Simulation summary

NiRh₃Si₈ [Pm3̄m] by DFT (r2SCAN) -> average volume per atom 14 Å³/atom
ReWS₂Se₂ [Cm] by optB88-vdW -> average DOS within approximately ±0.2 eV of the Fermi level 0.438 states/eV per atom
NbRuAl₂ [P4/mmm] by hybrid DFT (HSE06) -> average volume per atom 15 Å³/atom
AgAlSiTe₂Se₂ [C2] by PET-OMAD-S (machine-learned potential) -> G_Hill 19.30 GPa, Hill Young's modulus EH 48.49 GPa, maximum zone-centre vibrational frequency of the computational cell 386.4 cm^-1, energy of mixing ΔE_mix (reference states: AgAlSiTe₄ and AgAlSiSe₄, both in space group I4̄) 11.08 meV atom⁻¹, Voigt-Reuss-Hill Poisson ratio ν_VRH 0.256, longitudinal sound speed in the polycrystalline material 3.396 km/s
Sb₂ZrO₅ [Cmc2₁] by DFT (r2SCAN) -> average electron effective mass 0.70 m_0
Cr3Si [Pm-3n] by v2-sregTM -> average DOS within approximately ±0.2 eV of the Fermi level 0.686 states/eV per atom
Pt₂Au₃ [R3̄m], +2% (0001) biaxial strain, out-of-plane dimension fixed by MACE-MPA-0 (machine-learned potential) -> lowest zone-center optical phonon frequency (negative if imaginary) 28.93 cm^-1
K₂Ca₂I₅Br [P1] by PET-OMat-S (machine-learned potential) -> G_Hill 4.44 GPa, Hill Young's modulus EH 11.90 GPa, maximum zone-centre vibrational frequency of the computational cell 186.2 cm^-1, energy of mixing ΔE_mix (reference states: KCaBr₃ and KCaI₃, both in space group R3̄) 3.178 meV atom⁻¹, Voigt-Reuss-Hill Poisson ratio ν_VRH 0.339, longitudinal sound speed in the polycrystalline material 2.387 km/s
NbAsP [C2/m], +3.6% shear strain between [001] and [010] by N12 (remark: without LO-TO splitting) -> highest-frequency Γ mode without LO–TO splitting 399 cm^-1
Ca2ScNbO6 [R-3], on the lattice of Sr2ScNbO6 by hybrid DFT (HSE06) -> mean nearest-neighbour distance 2.091 Å, mean distance d_avg of the 3 nearest atoms from the Ca site 2.384 Å
BaHfAs₂O₈ [C2/m], P = 8 GPa by DFT (r2SCAN) -> lowest zone-center optical phonon frequency (negative if imaginary) 60.36 cm^-1, one-third of the trace of the high-frequency dielectric tensor 3.296, polarization-averaged long-wavelength refractive index 1.815
La4Pt3O8 [I4/mmm] by MACE-MPA-0 (machine-learned potential) -> single-crystal elastic constant C44 4.54 GPa, Voigt-Reuss-Hill Poisson ratio ν_VRH 0.412
Na₂Ga₂O₂SSe [Pm], biaxial ε∥ = -2%, (001) plane by MACE-MPA-0 (machine-learned potential) -> energy relative to the unstrained structure 4.407 meV atom⁻¹, mean in-plane stress σ∥ (positive = tensile) -1.814 GPa
Sc₂YAlN₄ [P3m1] by hybrid DFT (HSE06) -> formation energy -1.6 eV/atom
Ba₂SrWO₆ [Fm3̄m] by DFT (r2SCAN) -> D_calc 6.680 g/cc, mean nearest-neighbour distance 2.194 Å, a-axis length 8.611 Å, mean distance d_avg of the 6 nearest atoms from the Sr site 2.385 Å
Ti₂GeO [R3m] by DFT (LDA) -> formation energy -1.6 eV/atom
Fe₈CoNi₃ [C2/m] by DFT (r2SCAN) -> formation energy -0.1 eV/atom
Cu5In [P-62m] by hybrid DFT (HSE06) -> formation energy 0.0 eV/atom
YTiPt₄Al₂ [P6̄m2] by hybrid DFT (HSE06) -> average DOS within approximately ±0.2 eV of the Fermi level 0.543 states/eV per atom
In₄Ga₂P₃Bi₃ [Pmm2] by PET-MAD-S 1.6 (machine-learned potential) -> formation energy -0.2 eV/atom
CdI2-type nickel dioxide by PET-MAD-S 1.6+D3(BJ) (machine-learned potential) -> average volume per atom 10 Å³/atom
Mg₂LaYPd₂Si₄ [C222] by vdW-DF3-opt2 -> formation energy -0.7 eV/atom
Mg3PCl3 [Pm-3m] by PET-OMat-S (machine-learned potential) -> K0 54 GPa
Ga₂AlB₂Sb₅ [Cm] by r2SCAN+D3(BJ) -> average volume per atom 24 Å³/atom
LaRu₂SiAs [I4mm] by DFT (PBEsol) -> average volume per atom 18 Å³/atom
AgCu3 [Cmmm] by TM -> average volume per atom 13 Å³/atom
Ra₂LaFeO₆ [Fm3̄m] by DFT (PBEsol) (remark: not the ground state) -> G_Hill 61.74 GPa, Hill Young's modulus EH 160.8 GPa, single-crystal elastic constant C11 247.8 GPa, single-crystal elastic constant C12 79.53 GPa, single-crystal elastic constant C44 50.10 GPa, largest atomic spin magnetic moment 2.304 μ_B
Mg₄ZnS₄Te [Imm2] by PET-MAD-S 1.6 (machine-learned potential) -> K0 55 GPa
LaPd₂GeSi [I4mm] by vdW-DF3-opt2 -> formation energy -0.9 eV/atom
Nb₅Ag [Cmmm] by MACE-MPA-0 (machine-learned potential) (remark: without LO-TO splitting) -> highest-frequency Γ mode without LO–TO splitting 197 cm^-1
In₃Al₂P₂Sb₃ [R3m] by PBEsol0 -> average volume per atom 28 Å³/atom
CsRbK₂OI₂ [I4mm] by DFT (PBEsol) (remark: doubtful) -> direction-averaged hole mass mh (harmonic mean) 1.816 m_0